Computed values

| Compound | Space group | Theory | Lowest optical phonon at the zone centre (negative if imaginary) [cm⁻¹] | Mean electronic relative permittivity | Long-wavelength refractive index (mean over directions) | Birefringence (extraordinary less ordinary index) |
|---|---|---|---|---|---|---|
| Mg$_2$Zn$_3$S$_5$ | I$\bar{4}$m2, No. 119 | r2SCAN | 60.32 | 4.697 | 2.167 | -0.032 |